Calculated properties

Within r2SCAN+rVV10, the calcium gold nitride Ca₆AuN in #12 is found to have a nearest neighbours (Ca–N) of 2.43 Å and a nearest neighbours (Ca–Au) of 2.92 Å.
GaOF in Pmmn was studied in r2SCAN+rVV10, where its nearest neighbours (Ga–F) equals 1.92 Å and its nearest neighbours (Ga–O) equals 1.93 Å.
C14H9F3N3 in P-1 was studied in r2SCAN+rVV10, where its nearest neighbours (C–H) equals 1.08 Å, its nearest neighbours (C–N) equals 1.32 Å, its nearest neighbours (C–F) equals 1.33 Å and its nearest neighbours (N–N) equals 1.36 Å.
Sr2Cu(BO3)2 in P21/c was studied in r²SCAN, where its nearest neighbours (B–O) equals 1.36 Å, its nearest neighbours (Cu–O) equals 1.93 Å and its nearest neighbours (Sr–O) equals 2.51 Å.
MnV3(PO4)4 in Pm was studied in r²SCAN, where its nearest neighbours (P–O) equals 1.50 Å, its nearest neighbours (V–O) equals 1.91 Å and its nearest neighbours (Mn–O) equals 1.92 Å.
Ba$_{2}$HfO$_{4}$ in I4/mmm was studied in r²SCAN, where its nearest neighbours (Hf–O) equals 2.08 Å and its nearest neighbours (Ba–O) equals 2.65 Å.
Within r²SCAN, ilmenite-type CuVO3 in R-3 is found to have a nearest neighbours (V–O) of 1.77 Å and a nearest neighbours (Cu–O) of 2.02 Å.
Ta$_{2}$MoSe$_{6}$ in C2/m was studied in r2SCAN+rVV10, where its nearest neighbours (Ta–Se) equals 2.47 Å and its nearest neighbours (Mo–Se) equals 2.60 Å.
CdNpO$_{2}$(TeO$_{3}$)$_{2}$ in C2/m was studied in r2SCAN+rVV10, where its nearest neighbours (Np–O) equals 1.78 Å, its nearest neighbours (Te–O) equals 1.85 Å and its nearest neighbours (Cd–O) equals 2.22 Å.
dolomite-type SrSn(BO$_{3}$)$_{2}$ in R-3 was studied in r²SCAN, where its nearest neighbours (B–O) equals 1.38 Å, its nearest neighbours (Sn–O) equals 2.06 Å and its nearest neighbours (Sr–O) equals 2.54 Å.
FeCo$_{6}$Al$_{5}$ in Cmmm was studied in r²SCAN, where its nearest neighbours (Fe–Co) equals 2.44 Å and its nearest neighbours (Co–Al) equals 2.45 Å.
V3O5F in Pmn21 was studied in r²SCAN, where its nearest neighbours (V–O) equals 1.76 Å and its nearest neighbours (V–F) equals 2.06 Å.
Ba$_{2}$Ag in I4/mmm was studied in r2SCAN+rVV10, where its nearest neighbours (Ba–Ag) equals 3.48 Å.
Sc6Se2S3 in C2/m was studied in r²SCAN, where its nearest neighbours (Sc–S) equals 2.54 Å and its nearest neighbours (Sc–Se) equals 2.70 Å.
Within r²SCAN, Nb7Mo in P4/mmm is found to have a nearest neighbours (Nb–Mo) of 2.80 Å and a nearest neighbours (Nb–Nb) of 2.84 Å.
Y2P in P-3m1 was studied in r2SCAN+rVV10, where its nearest neighbours (Y–P) equals 2.76 Å.
YAM (Y$_{4}$Al$_{2}$O$_{9}$) was studied in r²SCAN, where its nearest neighbours (Al–O) equals 1.74 Å and its nearest neighbours (Y–O) equals 2.20 Å.
HfSiSe in P4/nmm was studied in r2SCAN+rVV10, where its nearest neighbours (Si–Si) equals 2.54 Å and its nearest neighbours (Hf–Se) equals 2.74 Å.
C12H9InO6 in Pmc21 was studied in r2SCAN+rVV10, where its nearest neighbours (H–O) equals 0.96 Å, its nearest neighbours (H–C) equals 1.08 Å, its nearest neighbours (C–O) equals 1.26 Å, its nearest neighbours (C–C) equals 1.37 Å and its nearest neighbours (In–O) equals 2.10 Å.
Cr2GaC in P63/mmc was studied in r²SCAN, where its nearest neighbours (Cr–C) equals 2.00 Å and its nearest neighbours (Cr–Ga) equals 2.69 Å.
AmS2Br2 in C2/m was studied in r2SCAN+rVV10, where its nearest neighbours (S–S) equals 2.00 Å, its nearest neighbours (Am–S) equals 2.83 Å and its nearest neighbours (Am–Br) equals 2.89 Å.
Within r²SCAN, Rb$_{6}$Si$_{10}$O$_{23}$ in Amm2 is found to have a nearest neighbours (Si–O) of 1.57 Å and a nearest neighbours (Rb–O) of 2.97 Å.
Within r²SCAN, SrGa$_{2}$Sb$_{2}$O$_{7}$ in R32 is found to have a nearest neighbours (Ga–O) of 1.80 Å, a nearest neighbours (Sb–O) of 1.97 Å and a nearest neighbours (Sr–O) of 2.58 Å.
Within r2SCAN+U, BiMnO(AsO$_{4}$) in P-1 is found to have a nearest neighbours (As–O) of 1.68 Å, a nearest neighbours (Bi–O) of 2.11 Å and a nearest neighbours (Mn–O) of 2.12 Å.